Computed values

amorphous In-Zn oxide (In:Zn = 2:1), In atom (bonded to 5 O; 3.33 Å from the defect) at interstitial H (charge -1; as H on metal; nearest metals Zn at 1.7 Å, In at 2.0 Å, Zn at 2.5 Å, In at 3.1 Å and In at 3.3 Å); r2SCAN (remark: not checked against measurements; a learned potential made the glass; usually not the lowest form at this charge; includes a lasting rearrangement of the glass; without the cell's charged background, about 0.2 eV higher per unit of positive charge; with the core hole its sign may differ); initial-state In 1s binding-energy shift (relative to its element's mean in the defect-free film): -0.27 eV; initial-state In 1s binding-energy shift (relative to the same atom without the defect): -0.02 eV
amorphous oxide of In and Zn in the atomic ratio 5:1, In atom (bonded to 6 O; 3.09 Å from the defect) at interstitial H (charge +1; as a hydroxyl; nearest metals In at 2.6 Å, In at 2.6 Å, In at 2.6 Å, In at 2.8 Å and Zn at 2.8 Å); r2SCAN (remark: not checked against measurements; a learned potential made the glass; includes a lasting rearrangement of the glass; without the cell's charged background, about 0.2 eV higher per unit of positive charge; with the core hole its sign may differ); initial-state In 1s binding-energy shift (relative to its element's mean in the defect-free film): -0.25 eV; initial-state In 1s binding-energy shift (relative to the same atom without the defect): -0.06 eV